niobium pentoxide (space group Pbam, orthorhombic), F at the O position (site 2 of 3), 1 in 20 by r2SCAN → theoretical largest gap near E_F 3.011 eV, theoretical energy gap between occupied and unoccupied states 0.000 eV; vs experiment: Nb2O5 (phase not stated): band gap = 3.4 eV (n-type)
Al2InSb3 (space group I-4m2, tetragonal) by HSE06 → theoretical largest gap near E_F 1.592 eV, theoretical energy gap between occupied and unoccupied states 1.592 eV